Calculated properties

HSE06 on r2SCAN geometries gives an H atom (of a hydroxyl; nearest O at 1.005 and 1.70 Å; its O has Ga at 1.89 Å (which has 4 O), Ga at 1.89 Å (4 O)) at interstitial H (charge +1; as a hydroxyl; nearest metals Ga at 2.4 Å, Zn at 2.6 Å, Ga at 2.6 Å, Ga at 3.1 Å and Zn at 3.1 Å) in a-InGaZnO$_4$ (remark: such values missed their lab check, which had only other elements; a learned potential made the glass) a quadrupole coupling C_Q of ²H of 0.183 MHz and a field-gradient asymmetry η of 0.11.